Simulation summary

When diamond cubic Si (space group Fd-3m) is calculated with HSE06@PBE, the theoretical direct band gap is 3.289 eV. As measured, it has a smallest direct gap of 3.35 eV (diamond structure, at Gamma point).
When TlSbO2 (space group P4mm) (-2.25% (001) biaxial strain) is calculated with HSE06@PBE, the theoretical direct band gap is 2.882 eV.
We ran B3LYP on Sc2InAlN4 (space group P3m1) and found that its theoretical direct band gap is 3.137 eV.
We ran DFT-PBEsol on MgCdZn2S4 (space group P3m1) (-0.5% (0001) biaxial strain) and found that its theoretical direct band gap is 1.768 eV.
When GeSiS2Se2 (space group C2) (+1% strain along [001], no Poisson relaxation) is calculated with GW (G0W0 from PBEsol), the theoretical direct band gap is 2.969 eV.
We ran revPBE on NaYGe2O6 (space group P4/mmm) (at p = 16 GPa) and found that its theoretical direct band gap is 2.768 eV.
When NaI (space group Fm-3m) is calculated with PBEsol+D3(BJ), the theoretical direct band gap is 3.446 eV. In experiments on it, the band gap is 5.9 eV.
When Ba2ZrTiO6 (space group P4/mmm) is calculated with hybrid DFT (HSE06), the theoretical direct band gap is 3.711 eV.